| crystal | space group | case | theory | result |
|---|---|---|---|---|
| NbNaN<sub>2</sub> | R-3m | (10-17) surface | r2SCAN meta-GGA | surface formation energy 0.92 J/m2 |
| BeMn<sub>16</sub>Ca<sub>7</sub>As<sub>16</sub> | Pm | - | r2SCAN meta-GGA | volumetric mass density 4.69 g/cc; formation energy with respect to competing phases 24 meV/atom; cohesive energy of the solid 3.73 eV per atom |
| Sr2BiSbO6 | P21/c | (010) surface | r2SCAN meta-GGA | depth of the valence band maximum below the vacuum level in semilocal DFT 5.01 eV; CBM depth below vacuum (semi-local functional) 2.42 eV |
| Ta<sub>37</sub>Se<sub>30</sub> | Pm | - | r2SCAN+rVV10 | E<sub>exf</sub> per unit area 31.4 meV/Å²; E<sub>exf</sub> (no vdW term) 10.8 meV/Å² |